DFT results

formula & space group & case & functional & result \\
\hline
ordered Sn$_{0.2}$Ge$_{0.4}$Si$_{0.4}$ & Cm, #8 & - & GFN1-xTB (tight binding) & bulk modulus 74 GPa \\
ordered In$_{0.5}$Al$_{0.5}$P$_{0.5}$As$_{0.5}$ & P3m1, #156 & - & r2SCAN & theoretical smallest direct gap 1.151 eV \\
2H-silver cobalt oxide & - & +2.25% biaxial strain parallel to (0001), zero out-of-plane strain & PBEsol & mean distance to the nearest neighbour 1.972 Å; shortest distance from Co to its first shell of neighbours 1.919 Å; longest distance from Co to its first shell of neighbours 1.919 Å \\
Pb2GaSbO6 & P4/mmm & -1% biaxial strain in the (100) plane & PBEsol & volume 12.3 Å³/atom \\